{"compound": "amorphous Si3N4 film surface with NH2 and NH site densities of 4.3 and 4.3 nm⁻², respectively", "system": "reaction N-H* + HfCl4 → N-HfCl3* + HCl at a full inhibitor layer of pivalic acid (bound by tBuCOOH + NH2* → C5H9O2* + NH3; 3.4 per nm²), less one molecule per cell,, 1.16 nm² cell", "method": "r2SCAN+rVV10", "remark": "not checked against measurements; its edge-sharing tetrahedra may be unusually reactive; one patch of a glass that a learned potential made; the slab has a lower form", "reaction energy from the separated reactants to the separated products [eV]": 0.46}
{"compound": "reaction HCl* → Cl* + H* on Al-terminated θ-CuAl2(001) precovered with 5.5 Cl per nm²", "system": "1.46 nm² cell", "method": "harmonic transition-state theory on RPBE//rev-vdW-DF2", "remark": "an adsorbed state may be short-lived", "log₁₀ of the forward rate constant k_f (s⁻¹) at 200 °C": 7.1, "log₁₀ of the forward rate constant k_f (s⁻¹) at 300 °C": 7.9, "log₁₀ of the forward rate constant k_f (s⁻¹) at 400 °C": 8.5}
{"compound": "low-density a-InGaZnO4 (ρ = 4.75 g/cm³)", "system": "Zn atom (neighbours O at 1.82, 1.89 and 2.06 Å; nearest metal Ga at 2.97 Å; 1.95 Å from the defect) at an O vacancy (charge +2; the missing O was bonded to 1 In, 1 Ga and 2 Zn; nearest metals Zn at 2.0 Å, Ga at 2.1 Å, Zn at 2.1 Å, In at 2.9 Å and Zn at 3.1 Å)", "method": "HSE06 ΔSCF on r2SCAN geometries", "remark": "not checked against measurements; a learned potential made the glass; without the cell's charged background, about 0.2 eV higher per unit of positive charge", "Zn 2p core-level binding energy shift relative to the Zn average in the defect-free film [eV]": 1.38}
{"compound": "an isolated pair of neutral Mg and Pt atoms", "system": "lowest electronic state found, classical scattering by the repulsive part of the potential, by centre-of-mass energy", "method": "scalar-relativistic LDA", "remark": "not checked against measurements", "diffusion cross-section Q⁽¹⁾ at E = 100 eV [Å²]": 3.77, "diffusion cross-section Q⁽¹⁾ at E = 300 eV [Å²]": 2.32, "diffusion cross-section Q⁽¹⁾ at E = 1000 eV [Å²]": 1.21, "diffusion cross-section Q⁽¹⁾ at E = 3000 eV [Å²]": 0.606}